DFT results

compound & symmetry & system & method & result \\
\hline
CuAu-ordered GaAs0.5Sb0.5 & P-4m2 & Zn(Ga) defect, site fraction 1/16 & DFT (PBE) & cell length a 4.228 Å; c lattice constant 5.995 Å; ⟨d⟩ from the doped site to its 4 NNs 2.559 Å; volume change per atom -0.448 % \\
barium aluminum silicide BaAlSi & P-6m2 & La(Ba) defect, site fraction 1/8 & r2SCAN meta-GGA & cell length a 4.295 Å; c lattice constant 5.100 Å; ⟨d⟩ from the doped site to its 12 NNs 3.483 Å; volume change per atom -2.489 % \\
intermetallic PdNiAuAg & Cm & Cu(Pd) defect, 16.7% Cu-doped & DFT (PBE) & cell length a 9.381 Å; cell length b 2.823 Å; c lattice constant 4.760 Å; ⟨d⟩ from the doped site to its 12 NNs 2.761 Å; volume change per atom -0.974 % \\
InAlPAs & P3m1 & - & DFT (PBE) & cell length a 4.108 Å; c lattice constant 6.793 Å \\